At the r²SCAN level, CrTi2N3 (space group P4/nmm) shows a mass per unit volume of 5.65 g/cm^3, an energy relative to competing phases of 19 meV atom⁻¹, a cohesive energy (E_coh) of 6.10 eV/atom and a DOS at the Fermi level of 0.35 per eV per atom. At the r2SCAN+rVV10 level, K6Tl3Hg10VS20 (space group C2) shows a mass per unit volume of 5.50 g/cm^3, an energy relative to competing phases of 44 meV atom⁻¹ and a cohesive energy (E_coh) of 2.76 eV/atom. According to r2SCAN+rVV10, CsHf6Si6Sb4Te2 (space group I4/mmm) has a mass per unit volume of 8.61 g/cm^3, a cohesive energy (E_coh) of 5.20 eV/atom and a DOS at the Fermi level of 0.269 per eV per atom. At the r²SCAN level, Zn2PtO4 (space group P2/c) shows a mass per unit volume of 8.30 g/cm^3, an energy relative to competing phases of 7 meV atom⁻¹ and a cohesive energy (E_coh) of 4.08 eV/atom.